First-principles data

CrV2WN4 [P-6m2] by SOGGA -> volume 8.7 Å³ per atom
Rh2Co3 [I4/mmm] by MACE-MPA-0 (machine-learned potential) -> lowest optical phonon at the zone centre (negative if imaginary) 121.7 cm⁻¹
SnBi3O7 [C2221] by r²SCAN -> volume 14.7 Å³ per atom
AgAl3Bi2Se2 [P-4m2] by HSE -> calculated smallest direct gap 0.383 eV, hole mass (harmonic mean over directions) 0.106 m_e